Simulation summary

We ran PBEsol on SrCdSbF (space group P4/nmm, no. 129) and found that its elastic constant C33 is 56.26 GPa and its elastic constant C44 is 20.77 GPa.

We ran PBEsol on Ca2SbCl (space group P3m1, no. 156) and found that its elastic constant C33 is 50.38 GPa, its elastic constant C44 is 5.55 GPa, its Poisson's ratio (Hill average) is 0.356, its longitudinal speed of sound in a polycrystal is 3.759 km/s, its transverse speed of sound in a polycrystal is 1.775 km/s and its elastic Debye temperature is 185.2 K.

We ran r²SCAN on ScInN2 (space group P4/mmm) and found that its elastic constant C33 is 316.1 GPa, its elastic constant C44 is 142.0 GPa, its Poisson's ratio (Hill average) is 0.237, its longitudinal speed of sound in a polycrystal is 7.533 km/s, its transverse speed of sound in a polycrystal is 4.424 km/s and its elastic Debye temperature is 636.9 K.

We ran PBEsol on WGeSi (space group P4/mmm, no. 123) and found that its elastic constant C33 is 463.1 GPa and its elastic constant C44 is 181.1 GPa.

We ran PBE on ordered Ga0.5Al0.5P0.5Sb0.5 (space group R3m, no. 160) and found that its elastic constant C33 is 126.5 GPa, its elastic constant C44 is 31.57 GPa, its Poisson's ratio (Hill average) is 0.246, its Vickers hardness (empirical estimate) is 5.584 GPa, its longitudinal speed of sound in a polycrystal is 5.163 km/s and its transverse speed of sound in a polycrystal is 2.996 km/s.

When GeBiSbSe4 (space group R3m, no. 160) is calculated with LDA, the elastic constant C33 is 62.82 GPa, the elastic constant C44 is 40.90 GPa and the Poisson's ratio (Hill average) is 0.233.

When InGaAlAs3 (space group P3m1, no. 156) is calculated with PBEsol, the elastic constant C33 is 127.1 GPa and the elastic constant C44 is 29.98 GPa.

We ran PBE on Hf2TiC3 (space group P-3m1, no. 164) and found that its elastic constant C33 is 459.9 GPa, its elastic constant C44 is 183.9 GPa, its Poisson's ratio (Hill average) is 0.204, its longitudinal speed of sound in a polycrystal is 6.778 km/s, its transverse speed of sound in a polycrystal is 4.134 km/s and its elastic Debye temperature is 597.4 K.